At the HSE06 level, InTi2 (space group No. 194) (remark: doubtful: it includes the strain energy of another functional's geometry) shows a formation energy of -0.1 eV per atom.

At the HSE06 level, GaV4C2As (space group No. 187) (remark: doubtful: it includes the strain energy of another functional's geometry) shows a formation energy of -0.6 eV per atom.

According to HSE06, Al2Ru2La (space group No. 139) has a formation energy of -0.6 eV per atom.

According to r2SCAN, EuCsS2 (space group No. 194) has a formation energy of -1.9 eV per atom.

At the HSE06 level, Zr2IrNi3 (space group R-3m) shows a formation energy of -0.5 eV per atom.

At the optPBE-vdW level, Na4H4TeSSe2 (space group No. 8) shows a formation energy of -0.6 eV per atom.

At the rev-vdW-DF2 level, V4TaZr3Ge4 (space group No. 107) shows a formation energy of -0.6 eV per atom.

At the r2SCAN level, MgIn2O4 (space group P21/m) shows a formation energy of -2.0 eV per atom.